formula; symmetry; system; theory; remark; result; observed
AlB₃N₄; Imm2; at a pressure of 4.5 GPa; r2SCAN+D3(BJ); -; cell volume per atom 9.0 A^3/atom; -
Fe2Si; P63/mmc; -; PBEsol; -; cell volume per atom 11.0 A^3/atom; -
In2PAs; P-4m2; -; PET-OMAD-S+D3(BJ) (machine-learned potential); -; cell volume per atom 26.0 A^3/atom; -
D03 LaMg₃; -; -; SCAN; -; computed energy gap 0.00 eV; band gap 0 eV (a metal, no gap)
AuAgSn2; P3m1; -; PBE; -; "ρ_calc 9.438 g/cm^3; avg. NN distance rNN 2.852 Å; cell length a 4.416 Å; c 16.95 Å; average of the 8 shortest interatomic distances from the Ag site 2.907 Å"; -
ordered Zr₀.₄Ti₀.₆N; C2/m; at a pressure of 1.5 GPa; r2SCAN; -; average DOS within approximately ±0.2 eV of the Fermi level 0.401 states/eV per atom; -
PbSiC2; P3m1; -; HSE06@PBE; -; computed energy gap 1.38 eV; -
Sr₂BiCrO₅; Ima2; -; PBE+U; -; cell volume per atom 17.5 A^3/atom; -
zinc-blende AlP; F4̄3m; -; r2SCAN; -; computed energy gap 1.93 eV; band gap 2.45 eV (300 K)
PbGa₂Te₄; I4̄m2; -; PBEsol; -; lowest ω_opt(Γ) (< 0 if imaginary) -83.19 cm-1; -
RbLiTa2O6; Pmm2; +1% uniaxial strain along [100]; PBE; -; CBM effective mass 0.49 m_e; -
MgSnSb₂; R3m; -; PBEsol; doubtful; average DOS within approximately ±0.2 eV of the Fermi level 0.163 states/eV per atom; -
ordered Cs₀.₅Rb₀.₅Cl₀.₅I₀.₅; P4mm; -; LDA; doubtful; harmonic mean of the directional hole effective masses 1.174 m_e; -
Ta3W4; R3; +3% shear strain between [1-100] and [11-20]; PBE; -; "average DOS within approximately ±0.2 eV of the Fermi level 0.637 states/eV per atom; strain energy Es 4.538 meV atom⁻¹; shear component of the stress tensor 2.918 GPa"; -
CaCoNiP₂; I4̄m2; +3.6% [001] uniaxial strain; PBEsol; -; magnetic moment per atom 0.18 Bohr magnetons per atom; -
ordered PdNiSi₀.₅Ge₁.₅; Pm; +3% [100] uniaxial strain; PBEsol; -; "average DOS within approximately ±0.2 eV of the Fermi level 0.356 states/eV per atom; uniaxial stress (+ tensile, − compressive) 2.484 GPa"; -
FeAsCl; Pmn21; -; PBEsol; -; lowest ω_opt(Γ) (< 0 if imaginary) 122.0 cm-1; -
Li₂AgNiO₃; Pm; -; PBE+U; -; formation energy from the elements -1.23 eV atom⁻¹; -
PbSn₂Se₃; P3̄m1; -4.5% [0001] uniaxial strain; PBEsol; -; "strain energy Es 7.948 meV atom⁻¹; uniaxial stress (+ tensile, − compressive) -1.983 GPa"; -
ordered Mg₀.₅Zn₀.₅Al₂O₄; F4̄3m; -0.75% isotropic strain within the (111) plane; rigid-ion Morse (force field); -; cell volume per atom 9.3 A^3/atom; -
ordered SnCdSe₁.₅Te₀.₅; Pmmm; (001)-plane biaxial strain: +2.25%, cell clamped out of plane; PBE; -; "average DOS within approximately ±0.2 eV of the Fermi level 0.194 states/eV per atom; average of the two in-plane principal stresses (tension taken as positive) 2.324 GPa"; -
FeSe; P63/mmc; +1.5% uniaxial strain along [1-100]; PBEsol; -; ⟨ε⊥⟩ -0.460 %; -
ordered Hf₀.₅Zr₀.₅Si₀.₅Ge₀.₅O₄; Cm; -; PBE; doubtful; CBM effective mass 1.03 m_e; -
InZnAlO₄; R3m; -; PBEsol; "doubtful; without LO-TO splitting"; highest-frequency Γ mode without LO–TO splitting 708 cm-1; -